{"compound": "oxygen interstitial near the heterointerface of an amorphous HfO2 film on amorphous InGaZn4O7", "system": "0.5 Å into the amorphous InGaZn4O7 from interface 1, bonded to 1 Ga + 1 In + 2 Zn at charge 0, bonded to 1 Ga + 1 In + 2 Zn at charge -2", "method": "HISS", "remark": "one site in one model; shallow levels aren't counted; includes a wider rearrangement of the stack; the defect moves or rebonds away from this site", "lowest-formation-energy charge state with the Fermi level at the valence band edge of amorphous InGaZn4O7 [e]": 0.00, "equilibrium charge state at EF = EC in a-InGaZn4O7 [e]": -2}